DFT results

Compound  Functional  Remark  log10 k_fwd (s⁻¹) at 200 °C  log10 k_fwd (s⁻¹) at 300 °C  log10 k_fwd (s⁻¹) at 400 °C  log10 of the reverse reaction rate per site in s⁻¹ at unit coverages and 300 °C  log10 γ at 300 °C, γ = reaction probability per gas-surface collision
AlH(CH3)I_ad → Al(CH3)I_ad + H_ad on Al-terminated γ-TiAl (110)  harmonic transition-state theory on RPBE//rev-vdW-DF2  the saddle has no imaginary mode on a rigid slab; the saddle is mainly another motion than the bond's breaking  11.4  11.6  11.7  7.7  0.0